Relaxed structures from a DFT study of C at the Σ3 (110) twist grain boundary in bcc W

They can include metastable forms and reference structures, such as a clean host or a free molecule. Learned potentials proposed many of the starting structures, and made any amorphous part.

A periodic cell (1 C and 155 W atoms), relaxed in r2SCAN with the first 24 atoms held:
156
Lattice="7.7624 5.4888 0 -7.7624 5.4888 0 3.8812 0 29.2921" pbc="T T T"
W -5.166 3.671 -0.001
W 2.597 3.671 -0.001
W -2.597 4.562 -0.001
W 5.166 4.562 -0.001
W -5.166 6.416 -0.001
W 2.597 6.415 -0.001
W -2.597 7.307 -0.001
W 5.166 7.307 -0.001
W 2.596 1.818 26.904
W 5.167 3.67 26.904
W 2.596 4.563 26.904
W -2.595 6.415 26.904
W 5.167 6.415 26.904
W 2.596 7.307 26.904
W 5.167 9.159 26.904
W 2.596 10.052 26.904
W 0 2.744 26.976
W 0 5.489 26.976
W 7.762 5.489 26.976
W 0 8.233 26.976
W 3.881 2.744 29.216
W -3.881 5.489 29.216
W 3.881 5.489 29.216
W 3.881 8.233 29.216
W 1.287 1.842 2.21
W 3.878 2.757 2.229
W -1.294 3.672 2.21
W 1.287 4.586 2.211
W -3.885 5.501 2.228
W 3.878 5.501 2.227
W -1.294 6.417 2.211
W 6.468 6.417 2.21
W 1.288 7.33 2.211
W 3.877 8.246 2.228
W -1.294 9.161 2.211
W 1.287 10.075 2.211
W -0.006 2.767 4.448
W -0.005 5.511 4.449
W 7.758 5.511 4.448
W -0.005 8.256 4.448
W 2.581 3.685 4.454
W -2.591 4.595 4.455
W 5.172 4.596 4.456
W -5.182 6.429 4.455
W 2.58 6.429 4.455
W -2.59 7.339 4.454
W 5.172 7.34 4.454
W 2.581 9.173 4.454
W 1.284 1.867 6.693
W 3.873 2.781 6.697
W -1.3 3.692 6.698
W 1.283 4.611 6.697
W -3.889 5.523 6.695
W 3.873 5.525 6.698
W -1.3 6.437 6.699
W 6.461 6.437 6.698
W 1.285 7.354 6.697
W 3.872 8.267 6.698
W -1.3 9.18 6.696
W 1.283 10.098 6.695
W -0.01 2.791 8.943
W 2.578 3.709 8.94
W -2.595 4.616 8.938
W 5.165 4.622 8.94
W -0.008 5.536 8.948
W 7.75 5.534 8.938
W 2.571 6.448 8.948
W -5.187 6.452 8.933
W -2.594 7.362 8.936
W 5.164 7.362 8.944
W -0.01 8.277 8.947
W 2.574 9.191 8.941
W -3.892 5.552 11.15
W 1.28 1.883 11.168
W 3.875 2.807 11.159
W -1.294 3.726 11.178
W 6.456 3.716 11.177
W 1.275 4.625 11.198
W 3.855 5.546 11.187
W -1.299 6.462 11.187
W 6.453 6.463 11.182
W 1.278 7.358 11.203
W 3.857 8.284 11.174
W 1.278 10.116 11.166
W -2.633 4.649 13.341
W 2.588 1.001 13.359
W -0.008 2.783 13.45
W 2.587 3.728 13.394
W 5.149 4.646 13.396
W 7.754 5.539 13.435
W -2.592 7.387 13.408
W 5.149 7.399 13.398
W -0.02 8.314 13.435
W 2.57 9.221 13.39
W 2.563 6.493 13.489
W 0.015 5.561 13.565
W 1.288 0.871 15.74
W 3.884 2.729 15.685
W 1.244 3.762 15.744
W -1.525 4.281 15.699
W -3.919 5.483 15.682
W 3.899 5.471 15.679
C 0.17 5.565 15.716
W 3.82 8.177 15.717
W 6.489 4.47 15.759
W -1.183 7.159 15.769
W 6.488 7.164 15.76
W 1.274 9.096 15.764
W 2.577 1.802 17.942
W 0.032 5.459 17.868
W -2.588 6.345 17.945
W 2.579 7.267 17.949
W -0.005 2.705 17.962
W -2.606 3.6 17.991
W 5.179 3.594 17.956
W 2.609 4.549 17.958
W 7.76 5.445 17.984
W 5.167 6.352 17.977
W 0.023 8.192 17.977
W 2.583 10.025 17.965
W 3.88 2.709 20.189
W 1.288 3.636 20.194
W -1.289 4.544 20.195
W 6.473 4.533 20.203
W 3.884 5.447 20.202
W -3.885 5.46 20.193
W 1.297 6.372 20.194
W 9.056 6.378 20.203
W -1.29 7.273 20.195
W 6.467 7.281 20.203
W 3.875 8.198 20.203
W 1.294 9.119 20.209
W 2.587 1.808 22.441
W 0.001 2.724 22.447
W 5.177 3.636 22.444
W 2.586 4.55 22.443
W 0.002 5.467 22.444
W -2.584 6.384 22.441
W 5.177 6.386 22.444
W 2.586 7.292 22.441
W 5.178 9.13 22.441
W 2.59 10.04 22.444
W 7.764 5.468 22.451
W 0.002 8.211 22.452
W 3.882 2.732 24.672
W 1.29 3.648 24.689
W -1.291 4.563 24.687
W 6.471 4.563 24.689
W -3.882 5.477 24.671
W 3.88 5.477 24.674
W 1.29 6.391 24.69
W 9.053 6.392 24.689
W -1.29 7.305 24.688
W 6.471 7.308 24.689
W 3.882 8.221 24.674
W 1.29 9.135 24.69

A slab (1 C and 156 W atoms), relaxed in r2SCAN with the first 24 atoms held:
157
Lattice="7.7624 5.4888 0 -7.7624 5.4888 0 0 0 39.82" pbc="T T F"
W -2.598 3.663 17.594
W 5.164 3.663 17.594
W -5.17 4.555 17.593
W 2.593 4.555 17.593
W -2.598 6.408 17.594
W 5.164 6.408 17.594
W -5.17 7.3 17.593
W 2.593 7.3 17.593
W -0.002 2.742 17.668
W -0.002 5.487 17.668
W 7.76 5.487 17.668
W -0.002 8.232 17.668
W -3.881 2.756 19.908
W 3.881 2.756 19.908
W -3.881 5.501 19.908
W 3.881 5.501 19.908
W -1.286 0.94 19.982
W 1.285 1.84 19.981
W -1.286 3.684 19.982
W -6.478 4.585 19.981
W 1.285 4.584 19.981
W -1.286 6.429 19.982
W 1.285 7.329 19.981
W -1.286 9.174 19.982
C -2.591 6.394 6.031
W 1.201 0.948 6.482
W -1.307 1.87 6.463
W 1.291 3.651 6.459
W -1.333 4.631 6.479
W 6.463 4.667 6.482
W -4.177 5.272 6.456
W 3.887 5.429 6.464
W 1.381 6.354 6.482
W -1.006 7.516 6.456
W 3.878 8.121 6.482
W -3.85 8.156 6.479
W 1.289 9.14 6.465
W -0.015 2.761 8.641
W -2.606 3.658 8.63
W 2.595 4.539 8.641
W 0 5.492 8.626
W -2.591 6.395 8.627
W -5.182 7.297 8.626
W -2.576 9.131 8.631
W -0.016 0.011 8.655
W -5.208 4.544 8.698
W 5.171 6.395 8.66
W 2.595 7.29 8.655
W 0.025 8.246 8.698
W 1.289 0.913 10.903
W -1.299 1.829 10.896
W 1.289 3.65 10.889
W -1.3 4.572 10.888
W -3.877 5.487 10.89
W 3.88 5.474 10.896
W 1.29 6.386 10.903
W -1.304 7.305 10.89
W -3.881 8.22 10.888
W 3.882 8.226 10.909
W 1.289 9.138 10.929
W -1.3 10.055 10.908
W -0.004 2.74 13.142
W -2.588 3.656 13.137
W -5.18 4.565 13.145
W 2.583 4.561 13.137
W -0.005 5.481 13.142
W -2.589 6.399 13.137
W 5.174 6.399 13.142
W -5.179 7.308 13.136
W 2.585 7.304 13.145
W -2.59 9.141 13.137
W 7.757 5.485 13.15
W -0.004 8.224 13.151
W 1.288 0.91 15.384
W -1.294 1.824 15.383
W 1.287 3.652 15.381
W -1.294 4.567 15.384
W -3.883 5.482 15.369
W 3.878 5.48 15.368
W 1.287 6.395 15.384
W -1.295 7.311 15.385
W -3.885 8.225 15.368
W 3.878 8.226 15.37
W 1.287 9.141 15.384
W -1.294 10.056 15.385
W -0.001 0.017 22.207
W -2.591 1.845 22.192
W -0.001 2.761 22.207
W -5.173 3.676 22.192
W 2.59 3.676 22.192
W -2.591 4.589 22.192
W 5.171 4.589 22.192
W -0.001 5.506 22.207
W -5.173 6.421 22.192
W 2.589 6.421 22.192
W -2.591 7.333 22.192
W -0.001 8.25 22.207
W -1.296 0.933 24.431
W 1.294 1.844 24.432
W -3.882 2.761 24.425
W 3.88 2.761 24.425
W -1.296 3.678 24.431
W -6.468 4.588 24.431
W 1.294 4.589 24.432
W -3.882 5.505 24.425
W 3.88 5.505 24.425
W -1.296 6.422 24.431
W 1.294 7.333 24.431
W -1.296 9.166 24.431
W -0.001 0.017 26.672
W -2.589 1.847 26.671
W -0.001 2.761 26.672
W -5.175 3.675 26.671
W 2.588 3.675 26.671
W -2.589 4.591 26.671
W 5.173 4.592 26.671
W -0.001 5.505 26.672
W -5.174 6.419 26.671
W 2.588 6.419 26.671
W -2.589 7.336 26.671
W -0.001 8.25 26.672
W -1.295 0.931 28.911
W 1.293 1.846 28.912
W -3.882 2.761 28.91
W 3.88 2.761 28.91
W -1.294 3.676 28.911
W -6.469 4.591 28.912
W 1.293 4.591 28.912
W -3.882 5.505 28.91
W 3.88 5.505 28.91
W -1.295 6.42 28.911
W 1.293 7.335 28.912
W -1.294 9.165 28.911
W -0.001 0.016 31.16
W -2.588 1.846 31.159
W -0.001 2.761 31.16
W -5.176 3.676 31.159
W 2.587 3.676 31.159
W -2.588 4.59 31.159
W 5.174 4.59 31.159
W -0.001 5.505 31.16
W -5.176 6.421 31.159
W 2.587 6.42 31.159
W -2.588 7.335 31.159
W -0.001 8.25 31.16
W -1.295 0.932 33.32
W 1.293 1.845 33.32
W -3.882 2.761 33.321
W 3.88 2.761 33.321
W -1.295 3.676 33.32
W -6.469 4.59 33.32
W 1.293 4.59 33.32
W -3.882 5.506 33.321
W 3.88 5.506 33.321
W -1.295 6.421 33.32
W 1.293 7.334 33.32
W -1.295 9.165 33.32

A slab (1 C and 156 W atoms), relaxed in r2SCAN with the first 24 atoms held:
157
Lattice="7.7624 5.4888 0 -7.7624 5.4888 0 0 0 39.82" pbc="T T F"
W -2.598 3.663 17.594
W 5.164 3.663 17.594
W -5.17 4.555 17.593
W 2.593 4.555 17.593
W -2.598 6.408 17.594
W 5.164 6.408 17.594
W -5.17 7.3 17.593
W 2.593 7.3 17.593
W -0.002 2.742 17.668
W -0.002 5.487 17.668
W 7.76 5.487 17.668
W -0.002 8.232 17.668
W -3.881 2.756 19.908
W 3.881 2.756 19.908
W -3.881 5.501 19.908
W 3.881 5.501 19.908
W -1.286 0.94 19.982
W 1.285 1.84 19.981
W -1.286 3.684 19.982
W -6.478 4.585 19.981
W 1.285 4.584 19.981
W -1.286 6.429 19.982
W 1.285 7.329 19.981
W -1.286 9.174 19.982
C -5.176 7.311 5.37
W 1.316 3.613 6.408
W -3.91 5.524 6.408
W -1.317 1.837 6.495
W -3.891 2.78 6.476
W 3.933 2.783 6.466
W -1.297 4.567 6.471
W 3.873 5.512 6.493
W -6.527 6.355 6.467
W 1.297 6.357 6.476
W -1.279 7.297 6.495
W 1.296 9.115 6.493
W -1.297 10.056 6.533
W -0.002 2.73 8.631
W -2.599 3.673 8.634
W -5.187 4.577 8.636
W 2.593 4.559 8.635
W 0.005 5.464 8.635
W -2.593 6.406 8.63
W 2.584 7.313 8.649
W 5.161 6.416 8.651
W -5.179 7.313 8.672
W 0.007 8.209 8.652
W -2.565 9.161 8.691
W -0.029 10.953 8.691
W -1.3 1.834 10.901
W 1.29 3.651 10.896
W -1.296 4.57 10.89
W -3.885 5.484 10.896
W 3.874 5.486 10.905
W -6.475 6.395 10.905
W 1.291 6.393 10.893
W -1.292 7.306 10.901
W -3.883 8.228 10.905
W 3.877 8.231 10.894
W 1.293 9.137 10.904
W -1.296 10.058 10.9
W -0.003 2.741 13.144
W -2.589 3.657 13.138
W -5.178 4.565 13.139
W 2.58 4.566 13.139
W -0.004 5.482 13.144
W -2.589 6.398 13.138
W 5.174 6.4 13.138
W -5.18 7.31 13.141
W 2.582 7.309 13.141
W -0.004 8.227 13.144
W -2.591 9.143 13.143
W -0.001 10.974 13.149
W -1.295 1.824 15.384
W 1.287 3.653 15.383
W -1.294 4.568 15.383
W -3.884 5.483 15.368
W 3.878 5.482 15.37
W -6.475 6.397 15.383
W 1.287 6.398 15.383
W -1.294 7.312 15.384
W -3.884 8.226 15.367
W 3.879 8.226 15.367
W 1.288 9.142 15.385
W -1.294 10.057 15.386
W -0.001 0.017 22.207
W -2.592 1.845 22.192
W -0.001 2.762 22.207
W -5.173 3.676 22.192
W 2.589 3.676 22.192
W -2.591 4.589 22.192
W 5.171 4.589 22.192
W -0.001 5.506 22.208
W -5.173 6.421 22.192
W 2.589 6.421 22.192
W -2.591 7.334 22.192
W -0.001 8.251 22.207
W -1.296 0.933 24.432
W 1.294 1.844 24.432
W -3.882 2.761 24.425
W 3.88 2.761 24.425
W -1.296 3.678 24.432
W -6.468 4.588 24.432
W 1.294 4.588 24.432
W -3.882 5.505 24.425
W 3.88 5.505 24.425
W -1.296 6.422 24.431
W 1.294 7.333 24.432
W -1.296 9.166 24.432
W -0.001 0.017 26.673
W -2.59 1.847 26.671
W -0.001 2.761 26.673
W -5.175 3.675 26.671
W 2.588 3.675 26.671
W -2.59 4.592 26.671
W 5.173 4.592 26.671
W -0.001 5.505 26.673
W -5.175 6.419 26.671
W 2.588 6.419 26.671
W -2.59 7.336 26.671
W -0.001 8.25 26.673
W -1.295 0.931 28.912
W 1.293 1.846 28.912
W -3.882 2.761 28.911
W 3.88 2.761 28.911
W -1.295 3.676 28.912
W -6.47 4.591 28.912
W 1.293 4.591 28.912
W -3.882 5.505 28.911
W 3.88 5.505 28.911
W -1.295 6.42 28.912
W 1.293 7.335 28.912
W -1.295 9.165 28.912
W -0.001 0.016 31.16
W -2.589 1.846 31.16
W -0.001 2.761 31.16
W -5.176 3.676 31.16
W 2.587 3.676 31.16
W -2.589 4.59 31.16
W 5.174 4.59 31.16
W -0.001 5.505 31.16
W -5.176 6.42 31.16
W 2.587 6.42 31.16
W -2.589 7.335 31.16
W -0.001 8.25 31.16
W -1.295 0.932 33.321
W 1.293 1.845 33.32
W -3.882 2.761 33.321
W 3.88 2.761 33.321
W -1.295 3.676 33.321
W -6.469 4.59 33.321
W 1.293 4.59 33.32
W -3.882 5.505 33.321
W 3.88 5.505 33.321
W -1.295 6.421 33.32
W 1.293 7.334 33.32
W -1.295 9.165 33.321
